Calculated properties

At the r2SCAN+rVV10 level, I4/mcm CuAl2(110) on Pm-3m ScPt3(111) shows an ideal work of separation of 3.97 J/m², a minimum interfacial distance of 2.48 Å and a contact potential difference Φ(CuAl2) − Φ(ScPt3) of -0.412 eV. At the r2SCAN+rVV10 level, LiPb(10-11)/Mg(0001) shows an ideal work of separation of 1.14 J/m², a minimum interfacial distance of 2.91 Å and a contact potential difference Φ(LiPb) − Φ(Mg) of 0.188 eV. According to r2SCAN+rVV10, CdF2(110) covered by Ir(111) (remark: this method failed a lab check: a work of adhesion's change between two substrates) has an ideal work of separation of 1.09 J/m², an adhesion energy Wad (capped at twice the metal's surface energy) of 1.09 J/m² and an equilibrium contact angle of 129 °. According to r2SCAN+rVV10, Cu2CdSiTe4(001)/MoO3(100) has an ideal work of separation of 0.392 J/m², a minimum interfacial distance of 1.89 Å and an interface dipole potential step ΔV of -2.05 eV.